Calculations on tetragonal SrAgSeCl (P4/nmm, no. 129) with GGA-PBEsol (remark: without LO-TO splitting) yield a highest phonon wavenumber at q = 0 (without LO–TO splitting) of 255 1/cm.

Calculations on orthorhombic MgZn2S2Te (Imm2, no. 44) with PET-OMAD-S (machine-learned potential) (remark: without LO-TO splitting) yield a highest phonon wavenumber at q = 0 (without LO–TO splitting) of 344 1/cm.

Calculations on rhombohedral LuScB2O6 (R-3, no. 148) (uniaxial strain ∥ [0001]: +1%, transverse dimensions constant) with r2SCAN meta-GGA (remark: without LO-TO splitting) yield a highest phonon wavenumber at q = 0 (without LO–TO splitting) of 1237 1/cm.

Calculations on hexagonal Ti4AuZnC2 (P-6m2, no. 187) with GGA-PBEsol (remark: without LO-TO splitting) yield a highest phonon wavenumber at q = 0 (without LO–TO splitting) of 645 1/cm.